Simulation summary

crystal, case, theory, remark, initial-state Zn 1s binding-energy shift (relative to its element's mean in the defect-free film) [eV], initial-state Zn 1s binding-energy shift (relative to the same atom without the defect) [eV]
amorphous Ga-Zn-O with Ga:Zn = 1:1, "Zn atom (bonded to 4 O; 3.58 Å from the defect) at an O vacancy (charge 0; the missing O was bonded to 3 Ga; nearest metals Ga at 1.5 Å, Ga at 1.9 Å, Ga at 2.1 Å, Zn at 3.2 Å and Zn at 3.6 Å)", r2SCAN meta-GGA, not checked against measurements; a learned potential made the glass; includes a lasting rearrangement of the glass; with the core hole its sign may differ, -0.15, -0.04